At the r²SCAN+rVV10 level, a 2D form of Bi1 Ge1 Sc1 Te4 (R3m) (1 layer) (remark: doubtful) shows an E<sub>vac</sub> − E<sub>VBM</sub> of 6.02 eV. According to r²SCAN+D3(BJ)-ATM, the (100) face of Mg1 S1 Se2 Zn2 (Imm2) (9.9 Å film) has an E<sub>vac</sub> − E<sub>VBM</sub> of 6.06 eV. At the HISS level, a 2D form of Al1 Cl3 shows an E<sub>vac</sub> − E<sub>VBM</sub> of 9.50 eV. According to HSE06 hybrid DFT, the (100) surface of BaVNiAs2 (I-4m2) (7.9 Å film) has an E<sub>vac</sub> − E<sub>VBM</sub> of 3.75 eV. At the HSE06 hybrid DFT level, the (100) surface of CsHO (Pnma) (4.4 Å film) shows an E<sub>vac</sub> − E<sub>VBM</sub> of 4.52 eV. At the WC level, the (110) surface of ZrRhAs (F-43m) (8.5 Å film) shows an E<sub>vac</sub> − E<sub>VBM</sub> of 3.80 eV. According to vdW-DF3-opt1, a 2D form of Mo3 S3 Se1 Te2 (Cm) (2 layers) (remark: doubtful) has an E<sub>vac</sub> − E<sub>VBM</sub> of 4.25 eV. According to HISS, a 2D form of Bi1 Br6 Rh1 (C2) (3 layers) has an E<sub>vac</sub> − E<sub>VBM</sub> of 7.53 eV. According to HISS+SOC, a 2D form of Cl2 H1 Tl1 (P2<sub>1</sub>/m) (1 layer) has an E<sub>vac</sub> − E<sub>VBM</sub> of 7.71 eV. At the HISS level, the (110) surface of ZrSnO4 (C2/c) (9.2 Å film) shows an E<sub>vac</sub> − E<sub>VBM</sub> of 7.67 eV. At the MS0 level, the (11-20) face of Ag2 Se1 Sr1 Te1 (P3m1) (4.5 Å film) shows an E<sub>vac</sub> − E<sub>VBM</sub> of 4.56 eV. According to HSE06 hybrid DFT, the (11-20) face of In1 Sb1 Te2 (R3m) (4.3 Å film) has an E<sub>vac</sub> − E<sub>VBM</sub> of 4.96 eV. At the HISS level, the (11-20) face of O6 Sb1 Sr2 Y1 (R-3) (8.8 Å film) shows an E<sub>vac</sub> − E<sub>VBM</sub> of 7.17 eV. At the v2-sregTM level, the (100) face of Pb3 Se1 Te2 (Pmmn) (8.9 Å film) shows an E<sub>vac</sub> − E<sub>VBM</sub> of 4.80 eV. At the DFT (PBEsol) level, a (001) film of MgZrN2 (about 11 Å thick ({11-20} on the underlying hexagonal axes)) shows an E<sub>vac</sub> − E<sub>VBM</sub> of 3.69 eV. According to HISS+SOC, the (010) face of Ga1 N4 Sc1 Y2 (C2/m) (6.5 Å film) has an E<sub>vac</sub> − E<sub>VBM</sub> of 3.97 eV.